Within r2SCAN+D3(BJ), BiSF (Pnma) is found to have an elastic Debye temperature of 270.5 K.

CrB<sub>2</sub> (R-3m, no. 166) (+1.2% biaxial strain in the (10-10) plane) was studied in HSE06, where its calculated band gap equals 0.00 eV. In the lab, unstrained CrB2 (P6/mmm) shows a band gap of 0 eV (a metal, no gap).

Ti2Cu3Ag3 (Pmm2) (+1.2% biaxial strain in the (001) plane) was studied in r2SCAN, where its density of states within about 0.2 eV of the Fermi level equals 0.684 states/eV per atom, its energy relative to the unstrained cell equals 2.610 meV/atom and its mean in-plane stress, positive in tension equals 2.410 GPa.

Cs<sub>2</sub>Ag<sub>3</sub>I<sub>2</sub>Br<sub>3</sub> (C2/m, no. 12) was studied in HSE06, where its electron effective mass equals 0.31 m_e.

ordered Mg<sub>0.5</sub>Zn<sub>0.5</sub>PbTe<sub>2</sub> (I-4, no. 82) was studied in PET-OMat-S (machine-learned potential), where its lowest optical phonon at the zone centre (negative if imaginary) equals 27.91 cm⁻¹.

InB<sub>5</sub>N<sub>3</sub>P<sub>3</sub> (Cm, no. 8) (on the lattice of GaB5N3P3) was studied in MS-B86bl, where its density of states within about 0.4 eV of the Fermi level equals 0.155 states/eV per atom.

Mg<sub>2</sub>Y<sub>3</sub>Al (P-3m1, no. 164) was studied in r2SCAN, where its density of states within about 0.2 eV of the Fermi level equals 0.861 states/eV per atom, its shear modulus (Hill average) equals 34.84 GPa, its Young's modulus (Hill average) equals 85.41 GPa, its elastic constant C11 equals 115.3 GPa, its elastic constant C12 equals 28.07 GPa and its elastic constant C13 equals 13.68 GPa.

ordered Mg<sub>0.25</sub>Zn<sub>0.75</sub>Ni (P4/mmm, no. 123) (on the lattice of MgPd4Zn3) was studied in r2SCAN, where its mean distance to the nearest neighbour equals 2.621 Å and its mean distance from the Ni site to its 12 nearest neighbours equals 2.746 Å.

BaAgTeF (P4/nmm, no. 129) was studied in PBEsol, where its shear modulus (Hill average) equals 18.02 GPa, its Young's modulus (Hill average) equals 48.14 GPa, its elastic constant C11 equals 93.52 GPa, its elastic constant C12 equals 29.19 GPa and its elastic constant C13 equals 39.89 GPa.

Within LDA, Co2AlCu (P4mm) is found to have a volume of 11.0 Å³/atom.

Within r2SCAN, Zr2Ir3CuSi4 (P-4m2) is found to have a density of states within about 0.2 eV of the Fermi level of 0.394 states/eV per atom.

C<sub>5</sub>H<sub>11</sub>NO<sub>2</sub> (P2<sub>1</sub>/c, no. 14) (at 6 GPa) was studied in MACE-MPA-0+D3(BJ) (machine-learned potential) (remark: without LO-TO splitting), where its highest zone-center phonon equals 3429 cm-1.